Simulation summary

Formula; Symmetry; Case; Functional; Result
Ag2InGaSeTe3; Cm, no. 8; Cm-type order, 50% pairs of dissimilar atoms; MACE-MPA-0 (machine-learned potential); "maximum zone-centre vibrational frequency of the computational cell 230.0 cm⁻¹; relative energy taking the P1 atomic ordering with 67% unlike-species pairs as zero 27.18 meV/atom"
Co2FeSi; Pm-3m, no. 221; -; SevenNet-l3i5 (machine-learned potential); "maximum zone-centre vibrational frequency of the computational cell 255.1 cm⁻¹; total-energy difference E − E(ordered Fm-3m) 38.74 meV/atom"